DFT results

Q: What does DFT (r2SCAN) give for Nd7VO4Se8 (No. 55) (remark: 4f moments left out; the magnetic order is undecided)?
A: The magnetic moment is 0.10 μB/atom.

Task: estimate the hybrid DFT (HSE06) result for Y2Hf2O7 (Ama2).
Answer: volume 12.8 Å³/atom

Q: What does DFT-PBEsol give for SrPd2As2 (No. 139)?
A: The density is 7.72 g/cm³, the energy above competing phases is 5 meV/atom and the states at Fermi level is 0.37 per eV per atom.

Task: estimate the hybrid DFT (HSE06) result for Ca2AgGaTe4 (No. 121).
Answer: calculated band gap 2.15 eV